Calculated properties

1. RuAu₃ (space group Cmmm): vdW-DF2 mean atomic volume 19.2 Å3/atom
2. ZrCu₂Ge (space group Fm3̄m): PBEsol mean atomic volume 14.8 Å3/atom